First-principles data

Calculations on the (100) surface plane of antiperovskite Sc3InN with r²SCAN+rVV10 yield a surface formation energy of 1.64 J m⁻².
Calculations on the (20-21) surface of LiPd [P-6m2] with DFT-r2SCAN yield a surface formation energy of 1.19 J m⁻².
Calculations on the (101) surface of CuCd2AlS4 [I-42m] with DFT-r2SCAN (remark: may be polar) yield a surface formation energy of 0.71 J m⁻².
With DFT-r2SCAN, we obtain for the (21-30) surface plane of hexagonal Zr5RuSb3 [No. 193] a surface formation energy of 1.15 J m⁻².
With DFT-r2SCAN, we obtain for the (310) surface plane of orthorhombic MgTa2O6 [No. 60] a surface formation energy of 1.32 J m⁻².
Calculations on the (110) surface plane of cubic Sr6In2O [No. 225] with DFT-r2SCAN yield a surface formation energy of 0.54 J m⁻².
With DFT-r2SCAN, we obtain for the (111) surface plane of orthorhombic Sr3Bi5 [No. 43] a surface formation energy of 0.41 J m⁻².
Calculations on the (120) surface plane of orthorhombic NaGaCl4 [No. 19] with r²SCAN+rVV10 yield a surface formation energy of 0.19 J m⁻².
With DFT-r2SCAN, we obtain for the (110) surface plane of orthorhombic RuSi2 [No. 64] a surface formation energy of 1.60 J m⁻².
With DFT-PBEsol, we obtain for the (10-10) surface plane of hexagonal Ti2HgN [No. 194] a surface formation energy of 1.77 J m⁻².
With DFT-r2SCAN, we obtain for the (001) surface plane of tetragonal PbY2O2 [No. 139] a surface formation energy of 1.16 J m⁻².
Calculations on the (130) surface of Cu2ZnGeTe3S [Cm] with r²SCAN+rVV10 yield a surface formation energy of 0.52 J m⁻².
Calculations on the (221) surface plane of cubic Nb6OsPt [No. 200] with DFT-r2SCAN yield a surface formation energy of 2.85 J m⁻².
With DFT-r2SCAN, we obtain for the (101) surface plane of orthorhombic Ni4Ta2O9 [No. 60] a surface formation energy of 1.40 J m⁻².
Calculations on the (0001) surface plane of hexagonal Ba4Ta2O9 [No. 176] with DFT-r2SCAN yield a surface formation energy of 0.68 J m⁻².
With DFT-r2SCAN, we obtain for the (201) surface plane of monoclinic Nb3C2 [No. 12] a surface formation energy of 2.41 J m⁻².